First-principles data

P_N-Mn_Ga in GaN (charge +1, spin 3/2, about Cs symmetry, nucleus: Ga with 4 N at 1.93 to 1.98 Å, 3.28 Å from the atom with the most spin, mean of 2 alike) was studied in PBEsol on HSE06 geometries, where its quadrupole coupling eQVzz/h of ⁶⁹Ga equals 9.67 MHz and its net spin on the atom (in its Voronoi cell) equals 0.013 electrons.